Calculated properties

Crystal  Symmetry  Method  Remark  Result
Sr2Pb  Fm-3m, No. 225  WC  -  hole mass (harmonic mean over directions) 0.433 m_e; shear modulus (Hill average) 15.41 GPa; Young's modulus (Hill average) 38.39 GPa; elastic constant C11 52.09 GPa; elastic constant C12 11.64 GPa
Na2Mg2Si2O7  P-31m, No. 162  GGA-PBEsol  doubtful  hole mass (harmonic mean over directions) 1.688 m_e
Cd3WN4  I-42m, No. 121  GGA-PBEsol  doubtful  hole mass (harmonic mean over directions) 0.843 m_e
Al4P2AsSb  Pmm2  SCAN  -  hole mass (harmonic mean over directions) 0.361 m_e
AuInS2  R-3m, No. 166  DFT-LDA  doubtful  hole mass (harmonic mean over directions) 0.577 m_e
Mg2Cd3ZnO6  C2, No. 5  PBEsol+D3(BJ)+U  doubtful  hole mass (harmonic mean over directions) 1.047 m_e
SnGe3Si6  R3m, No. 160  mTASK  -  hole mass (harmonic mean over directions) 0.197 m_e
Li2AlO2F  P-3m1, No. 164  GGA-PBEsol  doubtful  hole mass (harmonic mean over directions) 1.159 m_e